First-principles data

rev-vdW-DF2 gives Ti₂MoPt (Fm3̄m, cubic) (remark: without LO-TO splitting) a top zone-centre optical mode of 265 cm-1.

SevenNet-0 (machine-learned potential) gives Co₃Pd (Imm2, orthorhombic) a heat of formation of 0.07 eV per atom.

AM05 gives cubic rubidium trifluoromanganate (+2% biaxial strain in the (001) plane, other dimensions held) (remark: doubtful) an orientationally averaged effective hole mass (harmonic average) of 2.997 m0.

PBEsol gives Ti₄CN₃ (Pmmm, orthorhombic) (at 9 GPa) a largest C–ligand distance in the first coordination shell of 2.107 Å and a ΔV/V of -2.856 %.